Calculations on a C atom (in C7H9Ru; bonded to 3 H and C) of the adsorbed product of the step O-H* + Ru(EtCp)(dmpd) → O-Ru(EtCp)* + Hdmpd (dmpd = 2,4-dimethylpentadienyl) on hydroxylated monoclinic HfO2(-111), with 2.3 terminal OH and 2.3 bridging OH per nm² (coverage 0.76 per nm²) with r2SCAN ΔSCF on r2SCAN+rVV10 geometries (remark: not checked against measurements; the product may have lower forms) yield a core-level C 1s binding-energy shift (relative to C bonded to 3 H and C in gaseous Ru(EtCp)(dmpd), 1.52 Å from its heavy neighbour) of -0.46 eV, an initial-state part of the C 1s shift (relative to C bonded to 3 H and C in gaseous Ru(EtCp)(dmpd), 1.52 Å from its heavy neighbour) of 0.53 eV and a final-state (screening) part of the C 1s shift (relative to C bonded to 3 H and C in gaseous Ru(EtCp)(dmpd), 1.52 Å from its heavy neighbour) of -0.99 eV.

With PBEsol on rescaled r2SCAN geometries (VASP), we obtain for interstitial Cu at the extrinsic stacking fault on (111) in Si (Fd-3m) (charge +1, relative to its lowest site in the bulk) (remark: not checked against measurements; the reference site may not be converged) an E_seg (0.4 Å from the fault midplane, coordinated by 4 Si) of -0.051 eV.

Calculations on gaseous VOBr2 (name: dibromooxovanadium) with ωB97M-V//ωB97X-D3(BJ) yield a V 3d character of the orbital vacated on vertical ionization of 78 %, a Br 4p character of the orbital vacated on vertical ionization of 9 %, a V 4s character of the orbital vacated on vertical ionization of 8 % and an RMS radius of the vertically ionized orbital of 1.2 Å.

Calculations on the third intermediate in the aqueous cleavage of the Si-N bond of Si(NH2)2(OH)-NHSiH3 (a cluster model of silicon nitride) by water (helped by ethylenediamine) (3 further explicit waters, etchant at 1 mol/L, associative path; at this point: adduct) with ωB97M-V/SMD//B3LYP-D4 yield a Si-N WBO (bond to leaving group) of 0.40, a q_IAO(central Si) of 1.74 e and an IAO partial charge of the leaving nitrogen atom of -0.94 e.

Calculations on a free-standing (001) slab of monoclinic (P21/c) ZrO2 with 2 cation layers (clean surface) with HSE06 on r2SCAN+rVV10 geometries (remark: not checked against measurements; it may have no barrier to the lower form; only metastable; the k-mesh can miss a band edge) yield an EA (bulk band edge, mean of both faces) of 2.73 eV.

With PBEsol ΔSCF on r2SCAN+rVV10 geometries, we obtain for an N atom (in C6H18HfN3; bonded to 2 C and Hf; accepting an H bond from O; one of 3 alike) of the adsorbed product of the step O-H* + Hf(NMe2)4 → O-Hf(NMe2)3* + HNMe2 on 4H-SiC(0001) with a monolayer of OH (one on each top Si site) (areal coverage of 1.02 per square nanometer) (remark: its lab check passed, but had no case like this; an idealized termination; the product may have lower forms) a N 1s core-electron binding energy (CEBE) from the adsorbate-free substrate's vacuum level on a scale anchored to one measured line of 402.47 eV.

With RPBE//rev-vdW-DF2, we obtain for the dissociation of adsorbed SiH4 into adsorbed SiH3 and adsorbed H on the Ru/Si-terminated (110) surface of CsCl-type RuSi (remark: it probably has a faster way to split) an ETS − EIS, with the adsorbed reactant as initial state of 0.41 eV and an apparent activation energy relative to the gas-phase reactant of -0.53 eV.

Calculations on the reaction CuCl* + BH2* → Cu* + BH2Cl* on Cu(111) with r2SCAN+rVV10//rev-vdW-DF2 (remark: the same calculation in rev-vdW-DF2 missed its lab check; the saddle is only one stage's, and another may be higher; DFT didn't follow the whole path) yield a transition-state energy relative to the separately adsorbed reactants of 0.18 eV.

With ωB97M-V/SMD//B3LYP-D4 with no outer waters, we obtain for aqueous [Ru(C5H7O2)(H2O)4]²⁺ (octahedral, doublet, ligand bound by 2 carbonyl O; ligand, in any protonation state: acetylacetonate) an ε_HOMO of -9.321 eV, an energy of the lowest unoccupied molecular orbital (which may be diffuse) of -1.329 eV, a ΔG_solv (implicit solvent) of -864.0 kJ mol⁻¹ and a dipole moment in the center-of-mass frame of 11.15 D.

Calculations on orthorhombic antipolar ZrO2 (space group No. 61, Pbca) containing germanium on 9.38% of its cation sites (stress-free, Zr29Ge3O64 SQS supercell, one configuration) with LDA (remark: not checked against measurements; the polar phase is strongly distorted) yield an E − E_Pca2_1 of 33.2 meV per formula unit.

With ωB97X-D3(BJ), we obtain for gaseous AsClBr (name: bromochloroarsenic) an arsenic–chlorine distance of 2.151 Å, an arsenic–bromine distance of 2.300 Å and a Br–As–Cl angle of 100 °.

Calculations on a C dangling bond (three Si back bonds) near the interface of SiO2 with the polar faces of 4H-SiC (0.8 Å into the 4H-SiC from interface 2, the C face, (000-1), of 4H-SiC against SiO2, total charge 0, reaction: C• + HF → C-F + H) with HISS + transition-state theory with a kT/h prefactor (remark: one path at one site in one model; not checked against measurements) yield a log10(kf/s⁻¹) with zero-point energy correction at 125 °C of -23.7, a log10(kf/s⁻¹) with zero-point energy correction at 400 °C of -8.5, a log10 k_−1 (k_−1 in s⁻¹, reverse step, ZPE-corrected) at 125 °C of -1.1 and a log10 k_−1 (k_−1 in s⁻¹, reverse step, ZPE-corrected) at 400 °C of 4.8.